r²SCAN predicts that the (010) face of monoclinic AlIn<sub>2</sub>As<sub>2</sub>Sb [Cm, no. 8] (t<sub>film</sub> = 4.3 Å) has a surface energy of 0.5 J/m².